crystal  symmetry  case  functional  remark  result
PdNb5  Cmmm  +1% (010) biaxial strain  HSE06  without LO-TO splitting  top optical phonon 231 cm-1
GaSc4B3O12  P-1  -  TM  -  volume 11.5 Å³/atom
CdPb3STe3  R3m  -  HSE06  -  volume 30.7 Å³/atom
TaNb3CN  Cm  -  r²SCAN  -  volume 13.9 Å³/atom
L12 InNi3  -  +2.4% [001] uniaxial strain  HSE12  -  density of states within about 0.2 eV of the Fermi level 0.315 states/eV per atom; spin polarisation near the Fermi level -18.93 %; largest spin moment on one atom 0.660 μB; energy relative to the unstrained cell 0.875 meV/atom; uniaxial stress, positive in tension 0.985 GPa
Sc3AsS2Se4  Cm  +2.25% [010] uniaxial strain  LDA  -  volume 21.5 Å³/atom
Cu2ScInO2Te2  P4mm  15 GPa  r²SCAN  -  density of states within about 0.2 eV of the Fermi level 0.195 states/eV per atom
Cu4SrP2  R-3m  -  PBEsol  -  elastic constant C33 153.7 GPa; elastic constant C44 34.86 GPa; Poisson's ratio (Hill average) 0.356; longitudinal speed of sound in a polycrystal 4.790 km/s; transverse speed of sound in a polycrystal 2.267 km/s; elastic Debye temperature 306.5 K
Rb2SnGeSbBi  Cm  -  HSE06  -  energy of mixing from Rb2Sn2SbBi and Rb2Ge2SbBi in the P3m1 structure 7.746 meV/atom
TlIrHfMg  F-43m  with the lattice vectors of MgHfIrAl  HSE06  -  calculated smallest direct gap 1.876 eV
Rb2Ga2SiGe  P-6m2  -  MACE-MPA-0 (machine-learned potential)  -  volume 29.9 Å³/atom
Zn6AuCu2Nb3  Cmmm  -  r²SCAN  -  density of states within about 0.4 eV of the Fermi level 0.376 states/eV per atom; highest zone-centre vibration of the computed cell 243.6 cm⁻¹; energy of mixing from NbCuZn2 and NbAuZn2 in the P4/mmm structure -0.285 meV/atom